yttrium carbide Y4C5 (Pbam)
functional: r²SCAN+rVV10, with faces that a learned potential relaxed and DFT didn't
formation energy of a 5 nm nanoparticle from MLIP-relaxed slabs (no DFT relaxation): -0.308 eV per atom

zinc indium tin oxide ZnIn2SnO6 (R3)
functional: r²SCAN, with faces that a learned potential relaxed and DFT didn't
formation energy of a 5 nm nanoparticle from MLIP-relaxed slabs (no DFT relaxation): -1.626 eV per atom

strontium ruthenium oxide Sr3Ru2O7 (I4/mmm)
functional: r²SCAN, with faces that a learned potential relaxed and DFT didn't
formation energy of a 5 nm nanoparticle from MLIP-relaxed slabs (no DFT relaxation): -2.099 eV per atom

titanium tin oxide TiSn4O10 (P-1)
functional: r²SCAN, with faces that a learned potential relaxed and DFT didn't
formation energy of a 5 nm nanoparticle from MLIP-relaxed slabs (no DFT relaxation): -1.990 eV per atom

lutetium iron carbide Lu2FeC4 (Ibam)
functional: r²SCAN+rVV10, with faces that a learned potential relaxed and DFT didn't
formation energy of a 5 nm nanoparticle from MLIP-relaxed slabs (no DFT relaxation): -0.199 eV per atom

barium lead oxide BaPbO2 (C2/c)
functional: r²SCAN, with faces that a learned potential relaxed and DFT didn't
formation energy of a 5 nm nanoparticle from MLIP-relaxed slabs (no DFT relaxation): -1.961 eV per atom

NiAs2O6 (P-31m)
functional: r²SCAN, with faces that a learned potential relaxed and DFT didn't
formation energy of a 5 nm nanoparticle from MLIP-relaxed slabs (no DFT relaxation): -1.211 eV per atom

thallium barium oxide Tl2BaO2 (R-3m)
functional: r²SCAN, with faces that a learned potential relaxed and DFT didn't
formation energy of a 5 nm nanoparticle from MLIP-relaxed slabs (no DFT relaxation): -1.456 eV per atom

silver mercury indium telluride Ag3Hg2In3Te8 (P-4)
functional: r²SCAN+rVV10, with faces that a learned potential relaxed and DFT didn't
formation energy of a 5 nm nanoparticle from MLIP-relaxed slabs (no DFT relaxation): -0.181 eV per atom

hafnium niobium silicide Hf2NbSi2 (P4/mbm)
functional: r²SCAN, with faces that a learned potential relaxed and DFT didn't
formation energy of a 5 nm nanoparticle from MLIP-relaxed slabs (no DFT relaxation): -0.520 eV per atom

zirconium tin nitride Zr5Sn3N (P63/mcm)
functional: r²SCAN, with faces that a learned potential relaxed and DFT didn't
formation energy of a 5 nm nanoparticle from MLIP-relaxed slabs (no DFT relaxation): -0.676 eV per atom

yttrium lead sulfide Y2PbS (I41/amd), face: (0 0 1)
functional: r²SCAN, with faces that a learned potential relaxed and DFT didn't
formation energy of a 5 nm nanoparticle from MLIP-relaxed slabs (no DFT relaxation): -1.263 eV per atom

Ti3Al7 intermetallic (C2/m)
functional: r²SCAN, with faces that a learned potential relaxed and DFT didn't
formation energy of a 5 nm nanoparticle from MLIP-relaxed slabs (no DFT relaxation): -0.230 eV per atom

hafnium cobalt copper germanide Hf2CoCuGe2 (Pmc21)
functional: r²SCAN, with faces that a learned potential relaxed and DFT didn't
formation energy of a 5 nm nanoparticle from MLIP-relaxed slabs (no DFT relaxation): -0.313 eV per atom

Ga4Al2O9 (P-3c1), face: (0 0 1)
functional: r²SCAN, with faces that a learned potential relaxed and DFT didn't
formation energy of a 5 nm nanoparticle from MLIP-relaxed slabs (no DFT relaxation): -2.340 eV per atom

zinc gallium tin antimonide ZnGaSnSb3 (Imm2)
functional: r²SCAN+rVV10, with faces that a learned potential relaxed and DFT didn't
formation energy of a 5 nm nanoparticle from MLIP-relaxed slabs (no DFT relaxation): 0.066 eV per atom

bismuth ruthenium oxide Bi6RuO12 (P-1)
functional: r²SCAN, with faces that a learned potential relaxed and DFT didn't
formation energy of a 5 nm nanoparticle from MLIP-relaxed slabs (no DFT relaxation): -1.148 eV per atom

Ba3SeO6 (R-3)
functional: r²SCAN, with faces that a learned potential relaxed and DFT didn't
formation energy of a 5 nm nanoparticle from MLIP-relaxed slabs (no DFT relaxation): -2.137 eV per atom

RhGeTe4 (C2/m)
functional: r²SCAN+rVV10, with faces that a learned potential relaxed and DFT didn't
formation energy of a 5 nm nanoparticle from MLIP-relaxed slabs (no DFT relaxation): -0.130 eV per atom

barium rhodium silicide BaRh2Si9 (C2/c)
functional: r²SCAN, with faces that a learned potential relaxed and DFT didn't
formation energy of a 5 nm nanoparticle from MLIP-relaxed slabs (no DFT relaxation): -0.204 eV per atom

dysprosium selenide Dy5Se7 (C2/m)
functional: r²SCAN+rVV10, with faces that a learned potential relaxed and DFT didn't
formation energy of a 5 nm nanoparticle from MLIP-relaxed slabs (no DFT relaxation): -2.032 eV per atom

D022 VPd3 (I4/mmm)
functional: r²SCAN, with faces that a learned potential relaxed and DFT didn't
formation energy of a 5 nm nanoparticle from MLIP-relaxed slabs (no DFT relaxation): -0.012 eV per atom

calcium manganese oxide CaMn8O16 (Pc)
functional: r²SCAN+U, with faces that a learned potential relaxed and DFT didn't
formation energy of a 5 nm nanoparticle from MLIP-relaxed slabs (no DFT relaxation): -1.922 eV per atom

SrSi2O5 (P-1)
functional: r²SCAN+rVV10, with faces that a learned potential relaxed and DFT didn't
formation energy of a 5 nm nanoparticle from MLIP-relaxed slabs (no DFT relaxation): -3.065 eV per atom